First-principles data

* orthorhombic GeTiO4 [Cmmm, #65]: HSE06 calculated largest gap near EF 2.761 eV, calculated HOMO-LUMO gap 2.761 eV
* FeNbO4 [F222]: PBEsol calculated largest gap near EF 0.641 eV, calculated HOMO-LUMO gap 0.641 eV; vs expt.: FeNbO4 (phase not stated): optical gap = 2.05 eV (indirect, photoelectrolysis quantum efficiency)
* monoclinic ordered AlP0.375As0.625 [Cm, #8], neutral Al vacancy (V_Al) (site 5 of 8), simulation box of 32 atoms: HSEsol (remark: doubtful: the moment doesn't fit the electron count, so bands are partly filled on this k-mesh) calculated largest gap near EF 0.787 eV, calculated HOMO-LUMO gap 0.000 eV, M_tot per cell 1.5 μ_B, maximum site-projected spin moment 0.245 μ_B
* trigonal ordered In0.25Al0.75N [P3m1, #156], neutral Al-on-In antisite (Al_In), simulation box of 32 atoms: PBE0 calculated largest gap near EF 3.788 eV, calculated HOMO-LUMO gap 3.788 eV